Simulation summary

HSE06-D3(BJ) on r2SCAN+rVV10 geometries gives a bilayer of ZrSSe (S-Zr-Se from the bottom) on ZrSSe (Se-Zr-S from the bottom) in AcB AcB stacking (stacking written from the bottom layer up, anion sites capitalized) (remark: not checked against measurements; sensitive to the layer spacing, which this method didn't relax) a ΔE vs. AcB CbA stacking of -31.49 meV per unit cell.